AgCu2SbTe4 in I-42m | DFT-PBEsol | bulk modulus: 54 GPa